First-principles data

r²SCAN with HSE06 band edges predicts that the Rh_{Ta} defect in anosovite-type N₅Ta₃ (site 8f (6 N, ⟨d⟩ = 2.09 Å), Δμ(Rh) = -0.3 eV, Δμ(Ta) = -1.68 eV) (remark: not checked against measurements) has a defect formation energy ΔHD,q (q = +5, EF = EV) of 1.93 eV, a defect formation energy ΔHD,q (q = +4, EF = EV) of 2.28 eV, a defect formation energy ΔHD,q (q = +3, EF = EV) of 2.83 eV, a defect formation energy ΔHD,q (q = +2, EF = EV) of 3.51 eV, a defect formation energy ΔHD,q (q = +1, EF = EV) of 5.19 eV and a defect formation energy ΔHD,q (q = -1, EF = EV) of 6.51 eV. r²SCAN with HSE06 band edges gives the Si_{Ga} defect in ordered Ga₀.₇₅Al₀.₂₅P [P4̄3m, cubic] (ordered alloy, at the chemical-potential limit that minimizes the defect formation energy, μ_Si = 0 eV and μ_Ga = -0.69 eV referenced to the elements) (remark: not checked against measurements) a defect formation energy ΔHD,q (q = +1, EF = EV) of -0.97 eV, a defect formation energy ΔHD,q (q = -1, EF = EV) of 3.74 eV and a defect formation energy with EF halfway between the VBM and CBM of 0.17 eV. r²SCAN with HSE06 band edges predicts that the Pᵢ defect in ordered Hf₀.₅Zr₀.₅O₂ [P1̄, triclinic] (ordered alloy, under the most favorable growth conditions for the defect, Δμ_P = 0 eV relative to the elemental phase) (remark: a lower state may be missing; not checked against measurements) has a defect formation energy ΔHD,q (q = +2, EF = EV) of -1.64 eV. r²SCAN+rVV10 with HSE06 band edges predicts that interstitial Cl in orthorhombic Sb2Se3 [Pnma] (in the growth that favours it most, with chemical potentials relative to the elements of -1.25 eV for Cl) (remark: a lower state may be missing; the guest may have taken a host atom's site; not converged with the cell's size; not checked against measurements) has a defect formation energy ΔHD,q (q = +3, EF = EV) of -0.22 eV and a defect formation energy ΔHD,q (q = +1, EF = EV) of 0.52 eV. r²SCAN with HSE06 band edges predicts that the Mo_{Si} defect in zircon-type O₄SiZr (under the most favourable growth conditions for the dopant, Δμ_Mo = -2.09 eV and Δμ_Si = -5.06 eV relative to the elemental phases) (remark: an unsure finite-size correction; not checked against measurements) has a defect formation energy ΔHD,q (q = -4, EF = EV) of 26.06 eV. r²SCAN+rVV10 with HSE06 band edges predicts that interstitial Ta in 2H-MoTe2 [P63/mmc] (in the growth that favours it most, with chemical potentials relative to the elements of -0.56 eV for Ta) (remark: a lower state may be missing; not converged with the cell's size; not checked against measurements) has a defect formation energy ΔHD,q (q = +1, EF = EV) of 2.02 eV, a defect formation energy ΔHD,q (q = 0, EF = EV) of 2.44 eV and a defect formation energy with EF halfway between the VBM and CBM of 2.44 eV. r²SCAN with HSE06 band edges predicts that interstitial Au in tetragonal BaTiO3 [P4mm] (in the growth that favours it most, with chemical potentials relative to the elements of 0 eV for Au) (remark: the perfect host is probably unstable at 0 K; a lower state may be missing; not checked against measurements) has a defect formation energy ΔHD,q (q = +3, EF = EV) of -0.18 eV, a defect formation energy ΔHD,q (q = +2, EF = EV) of 2.19 eV and a defect formation energy ΔHD,q (q = +1, EF = EV) of 4.48 eV. r²SCAN+rVV10 with HSE06 band edges gives the H_{Se} defect in rhombohedral Bi₂Se₃ (at the 6c position, 3 × Bi at ⟨d⟩ = 2.85 Å, under the growth limit most favourable to the dopant (Δμ_H = -0.71 eV, Δμ_Se = -0.73 eV, zero = pure element)) (remark: not checked against measurements) a defect formation energy ΔHD,q (q = +1, EF = EV) of 1.43 eV, a defect formation energy ΔHD,q (q = -1, EF = EV) of 3.15 eV and a defect formation energy with EF halfway between the VBM and CBM of 1.83 eV. hybrid DFT (HSE06) predicts that the In_{Zr} defect in O₂Zr [P4₂/nmc, tetragonal] (chemical potentials referenced to the elemental phases) (remark: a hybrid suits this metal reservoir poorly; not checked against measurements) has a defect formation energy ΔHD,q (q = +1, EF = EV) of 6.21 eV. r²SCAN+rVV10 with HSE06 band edges predicts that Al on Mg's site in MgZnSe2 [P-4m2] (an ordered alloy, in the growth that favours it most, with chemical potentials relative to the elements of -0.1 eV for Al and -1.29 eV for Mg) (remark: not checked against measurements) has a defect formation energy ΔHD,q (q = +1, EF = EV) of -2.00 eV, a defect formation energy ΔHD,q (q = -1, EF = EV) of 4.33 eV and a defect formation energy with EF halfway between the VBM and CBM of -0.53 eV. r²SCAN with HSE06 band edges gives interstitial Au in zinc-blende GaP [F-43m] (in the growth that favours it most, with chemical potentials relative to the elements of 0 eV for Au) (remark: a lower state may be missing; the defect may not keep this charge in a larger cell; an unsure finite-size correction; not checked against measurements) a defect formation energy ΔHD,q (q = +3, EF = EV) of 3.02 eV. r²SCAN+rVV10 with HSE06 band edges predicts that the Ti_{Hf} defect in 1T-HfS₂ (under the most favourable growth conditions for the dopant, Δμ_Ti = -3.15 eV and Δμ_Hf = -4 eV relative to the elemental phases) (remark: not checked against measurements) has a defect formation energy ΔHD,q (q = +2, EF = EV) of 0.98 eV, a defect formation energy ΔHD,q (q = 0, EF = EV) of 0.17 eV, a defect formation energy ΔHD,q (q = -1, EF = EV) of 1.71 eV and a defect formation energy with EF halfway between the VBM and CBM of 0.17 eV. r²SCAN+rVV10 with HSE06 band edges predicts that interstitial Cl in Al2SbAs [P-4m2] (an ordered alloy, in the growth that favours it most, with chemical potentials relative to the elements of -2.31 eV for Cl) (remark: a lower state may be missing; not checked against measurements) has a defect formation energy ΔHD,q (q = +1, EF = EV) of 2.30 eV, a defect formation energy ΔHD,q (q = 0, EF = EV) of 3.16 eV, a defect formation energy ΔHD,q (q = -1, EF = EV) of 3.43 eV and a defect formation energy with EF halfway between the VBM and CBM of 2.77 eV. r²SCAN+rVV10 with HSE06 band edges gives the Br_{Sb} defect in InSb-I (under the most favourable growth conditions for the dopant, Δμ_Br = -1.27 eV and Δμ_Sb = -0.2 eV relative to the elemental phases) (remark: an unsure finite-size correction; not checked against measurements) a defect formation energy ΔHD,q (q = +2, EF = EV) of 0.51 eV and a defect formation energy with EF halfway between the VBM and CBM of 0.87 eV. r²SCAN with HSE06 band edges + a hydrogenic model with r²SCAN's band mass gives Si on Bi's site in Aurivillius-phase SrBi2Ta2O9 [Cmc21] (in the growth that favours it most, with chemical potentials relative to the elements of -4.79 eV for Si and 0 eV for Bi) (remark: not checked against measurements) a defect formation energy ΔHD,q (q = 0, EF = EV) of 3.19 eV. hybrid DFT (HSE06) gives the Auᵢ defect in rhombohedral FOY [R3̄m, rhombohedral] (chemical potentials referenced to the elemental phases) (remark: a lower state may be missing; the guest may have taken a host atom's site; not checked against measurements) a defect formation energy ΔHD,q (q = -1, EF = EV) of 10.95 eV. r²SCAN with HSE06 band edges gives the Li_{Y} defect in Al₅O₁₂Y₃ garnet (under the most favourable growth conditions for the dopant, Δμ_Li = -2.97 eV and Δμ_Y = -8.29 eV relative to the elemental phases) (remark: not checked against measurements) a defect formation energy ΔHD,q (q = -2, EF = EV) of 7.56 eV and a defect formation energy with EF halfway between the VBM and CBM of 1.30 eV. r²SCAN with HSE06 band edges gives the Pb_{Zn} defect in ordered Mg₀.₅Zn₀.₅O [Pmc2₁, orthorhombic] (ordered alloy, at the chemical-potential limit that minimizes the defect formation energy, μ_Pb = 0 eV and μ_Zn = -0.79 eV referenced to the elements) (remark: the host itself is unstable; the chemical potentials are unsure; not checked against measurements) a defect formation energy ΔHD,q (q = +1, EF = EV) of -0.55 eV, a defect formation energy ΔHD,q (q = 0, EF = EV) of 1.51 eV and a defect formation energy with EF halfway between the VBM and CBM of 1.38 eV. r²SCAN with HSE06 band edges gives the Pt_{Te} defect in alpha-O₂Te [P4₁2₁2, tetragonal] (under the most favourable growth conditions for the dopant, Δμ_Pt = 0 eV and Δμ_Te = -0.97 eV relative to the elemental phases) (remark: the defect may not keep this charge in a larger cell; not checked against measurements) a defect formation energy ΔHD,q (q = +4, EF = EV) of 2.10 eV. r²SCAN with HSE06 band edges gives the Er_{Al} defect in ordered Ga₀.₁₂₅Al₀.₈₇₅N [Cm, monoclinic] (ordered alloy, Wyckoff position 2a, neighbors: 4 N, mean distance 1.90 Å, element-referenced chemical potentials Er: 0 eV, Al: 0 eV) (remark: not converged with the cell's size; the guest's 4f shell is frozen; not checked against measurements) a defect formation energy ΔHD,q (q = 0, EF = EV) of 1.27 eV and a defect formation energy ΔHD,q (q = -1, EF = EV) of 7.15 eV. r²SCAN+rVV10 with HSE06 band edges + a polaron self-interaction correction gives the Bi_{Te} defect in cubic CdTe (under the most favourable growth conditions for the dopant, Δμ_Bi = 0 eV and Δμ_Te = -1.03 eV relative to the elemental phases) (remark: not checked against measurements) a defect formation energy ΔHD,q (q = 0, EF = EV) of 1.09 eV. r²SCAN with HSE06 band edges gives copper replacing dysprosium in cubic dysprosium(III) oxide (Wyckoff 8a site with 6 O neighbours, mean distance 2.28 Å, under the most favourable growth conditions, Δμ_Cu = -0.51 eV and Δμ_Dy = -7.83 eV relative to the elemental phases) (remark: the guest's 4f shell is frozen; not checked against measurements) a defect formation energy ΔHD,q (q = +2, EF = EV) of 0.78 eV, a defect formation energy ΔHD,q (q = +1, EF = EV) of 1.32 eV, a defect formation energy ΔHD,q (q = 0, EF = EV) of 2.23 eV, a defect formation energy ΔHD,q (q = -1, EF = EV) of 4.41 eV, a defect formation energy ΔHD,q (q = -2, EF = EV) of 7.68 eV and a defect formation energy ΔHD,q (q = -3, EF = EV) of 13.56 eV. r²SCAN with HSE06 band edges gives Pd on In's site in InAl7N8 [Cm] (an ordered alloy, with chemical potentials relative to the elements of -1.53 eV for Pd and 0 eV for In) (remark: the defect may not keep this charge in a larger cell; an unsure finite-size correction; not checked against measurements) a defect formation energy ΔHD,q (q = +3, EF = EV) of 3.34 eV. r²SCAN+rVV10 with HSE06 band edges predicts that interstitial K in zinc-blende GaSb [F-43m] (in the growth that favours it most, with chemical potentials relative to the elements of -1.03 eV for K) (remark: an unsure finite-size correction; a lower state may be missing; not checked against measurements) has a defect formation energy ΔHD,q (q = +1, EF = EV) of 1.75 eV and a defect formation energy with EF halfway between the VBM and CBM of 2.19 eV. r²SCAN with HSE06 band edges gives the Hf_{Al} defect in ordered In₀.₂₅Al₀.₇₅P [P4̄3m, cubic] (ordered alloy, at the chemical-potential limit that minimizes the defect formation energy, μ_Hf = -2.12 eV and μ_Al = -0.74 eV referenced to the elements) (remark: not checked against measurements) a defect formation energy ΔHD,q (q = +1, EF = EV) of 0.67 eV, a defect formation energy ΔHD,q (q = -1, EF = EV) of 5.31 eV and a defect formation energy with EF halfway between the VBM and CBM of 1.87 eV. r²SCAN with HSE06 band edges gives the Sr_{B} defect in Al₇BN₈ [Cm, monoclinic] (ordered alloy, at the chemical-potential limit that minimizes the defect formation energy, μ_Sr = -1.3 eV and μ_B = -1.72 eV referenced to the elements) (remark: the host itself is unstable; the chemical potentials are unsure; not converged with the cell's size; not checked against measurements) a defect formation energy ΔHD,q (q = -1, EF = EV) of 2.64 eV and a defect formation energy with EF halfway between the VBM and CBM of 0.09 eV. r²SCAN with HSE06 band edges gives the In_{Ga} defect in luzonite Ga₀.₇₅Al₀.₂₅As (ordered alloy, at the chemical-potential limit that minimizes the defect formation energy, μ_In = 0 eV and μ_Ga = -0.13 eV referenced to the elements) (remark: not checked against measurements) a defect formation energy ΔHD,q (q = 0, EF = EV) of 0.15 eV and a defect formation energy with EF halfway between the VBM and CBM of 0.15 eV.